First-principles data

Q: What does SevenNet-0 (machine-learned potential) give for TaTiRu10 (Pmmm)?
A: The heat of formation is -0.13 eV per atom.

Q: What does PBEsol give for ordered CdSn$_{0.5}$Ge$_{0.5}$PAs (No. 5)?
A: The heat of formation is -0.08 eV per atom.